| Crystal | Symmetry | System | Functional | Remark | Result |
|---|---|---|---|---|---|
| HfSiC₂ | P3m1 | - | PBEsol | - | C13 105.9 GPa; C33 374.8 GPa; C44 8.19 GPa; Hill-averaged Poisson ratio 0.388 |
| CdHg2Te3 | C2 | +1.5% uniaxial strain along [100] | PBE | - | atomic volume 34.2 Å³ per atom |
| FeCo2Pt2 | I4/mmm | - | WC | doubtful: it includes the strain energy of another functional's geometry | ΔH_f -0.03 eV atom⁻¹ |
| rutile tungsten dioxide | - | (001) biaxial strain, ε = +1.2% | PET-OMAD-S (machine-learned potential) | - | strain-induced change in total energy 5.858 meV atom⁻¹; mean in-plane normal stress in the tension-positive convention 7.141 GPa |